Calculated properties

crystal & case & method & remark & result \\
\hline
GaAs/MgS on MgS(110) & - & HSE06 + spin-orbit coupling & this method failed a lab check: barrier for electrons & Ec(MgS) - Ec(GaAs) 0.533 eV \\
P(010) contacted by Pd3Sn(110) & - & r2SCAN+rVV10 with HSE06 band edges & this method failed a lab check: a barrier's change between two metals on one substrate & n-type Schottky barrier height 0.306 eV; p-type Schottky barrier height 0.0867 eV \\
P63mc CdBr2(0001) [4H polytype] on P63mc CdS(10-10) & - & r2SCAN+rVV10 with HSE06 band edges & - & Ev(CdBr2) - Ev(CdS) -1.67 eV; Ec(CdBr2) - Ec(CdS) 0.0233 eV \\
Ta3AlC2 MAX phase & partner: Ru(0001) & GGA-PBEsol & - & Wad on Ru(0001) (PBEsol) 5.49 J/m²; wetting ratio Wad/2γ with Ru(0001) (PBEsol) 0.92 \\
SrTiO3(100) on top of PbI2(0001) [4H polytype] & - & r2SCAN+rVV10 & - & work of separation W_sep 0.269 J/m²; shortest nearest-neighbor distance across the interface 3.48 Å; interface dipole Δ -0.236 eV \\
TaSe3(10-2) on top of NaInSe2(11-20), fit 2 & - & r2SCAN+rVV10 & - & shortest nearest-neighbor distance across the interface 2.93 Å; interface dipole Δ 0.437 eV \\
I41/amd Sn(110) on Cmcm FeAl6(100), fit 2 & - & r2SCAN+rVV10 & - & work of separation W_sep 1.49 J/m²; shortest nearest-neighbor distance across the interface 2.67 Å; contact potential 0.588 eV \\
Fm-3m Al(100) on Cmc21 Y3GaO6(110) & - & r2SCAN+rVV10 & this method failed a lab check: work of separation & work of separation W_sep 1.08 J/m² \\
Pm-3m LaSn3(100) on Fm-3m TiN(100) & - & r2SCAN+rVV10 & - & work of separation W_sep 1.20 J/m²; shortest nearest-neighbor distance across the interface 2.41 Å; contact potential 0.513 eV \\
Ba2HfS4(001)/GaAs(100) heterojunction & - & r2SCAN+rVV10 with HSE06 band edges & - & Ev(Ba2HfS4) - Ev(GaAs) -2.05 eV; Ec(Ba2HfS4) - Ec(GaAs) -1.73 eV \\
P63/mmc BN(0001) on R-3c GaF3(0001) & - & r2SCAN+rVV10 & - & work of separation W_sep 0.106 J/m²; shortest nearest-neighbor distance across the interface 2.64 Å; interface dipole Δ -0.0960 eV \\
ZrSe3(101)/AlAs(110) heterojunction, fit 2 & - & r2SCAN+rVV10 with HSE06 band edges & - & Ev(ZrSe3) - Ev(AlAs) 0.545 eV; Ec(ZrSe3) - Ec(AlAs) -0.488 eV \\